Simulation summary

Q: What does HSE give for Ba2Ca2Bi3 (C2/m)?
A: The theoretical VBM–CBM gap is 0.86 eV.

Task: estimate the r²SCAN result for monoclinic As2ClNd5O10 (No. 12).
Answer: shear modulus of elasticity 40.7 GPa, E 108 GPa, Poisson's ratio 0.32, volumetric mass density 6.15 g/cm3, bulk modulus (K) 95.0 GPa and Ranganathan–Ostoja-Starzewski anisotropy index 1.6

Q: What does r2SCAN+rVV10 give for monoclinic La6Sb2SnTe3 (No. 12)?
A: The (ρλ)_max (worst transport axis) is 31.0 ×10⁻¹⁶ Ω m².

Task: estimate the r²SCAN result for monoclinic S5SeY5 (No. 12).
Answer: reflectivity (450 nm) 7 %, reflectivity (550 nm) 8 %, reflectivity (633 nm) 47 % and reflectivity (650 nm) 55 %